First-principles data

r2SCAN+rVV10//rev-vdW-DF2 gives N<sub>2</sub>H<sub>4</sub>* → 2 NH<sub>2</sub>* on (CH<sub>3</sub>)<sub>3</sub>CN-precovered Mo(321) (3.0 (CH<sub>3</sub>)<sub>3</sub>CN/nm²) (supercell area of 1.67 nm²) (remark: the same calculation in rev-vdW-DF2 missed its lab check on clean surfaces' barriers; the layer has a lower arrangement that the search missed; the layer rearranges into a higher form than its reference, and a lower one may exist; the search may have missed a lower arrangement of the layer; any barrier to entering the layer is left out) an energy of the transition state relative to the gas-phase reactant of -1.50 eV.
RPBE//rev-vdW-DF2 gives the reaction CH3F* → CH3* + F* on Ir(100) an energy of the transition state relative to the gas-phase reactant of 1.82 eV.